DFT results

When the gas-phase reaction InMe2(nPr) → InMe2 + nPr is calculated with r2SCAN-D4//PBE0-D3(BJ) (remark: not checked against measurements), the bond dissociation enthalpy at 298 K is 219.7 kJ/mol. When the gas-phase reaction Ga(CF3)Cl2 → GaCl2 + CF3 is calculated with CCSD(T)//PBE0-D3(BJ) (remark: not checked against measurements), the bond dissociation enthalpy at 298 K is 282.8 kJ/mol. When the gas-phase reaction GeH3(OH) → GeH3 + OH is calculated with PBE0-D3(BJ) (remark: not checked against measurements), the bond dissociation enthalpy at 298 K is 401.8 kJ/mol and the reaction entropy at 298 K and 1 bar is 141 J/(mol K). We ran CCSD(T)//PBE0-D3(BJ) on the gas-phase reaction TiBr → Ti + Br (remark: a ground state's spin is unsure) and found that its bond dissociation enthalpy at 298 K is 348.0 kJ/mol.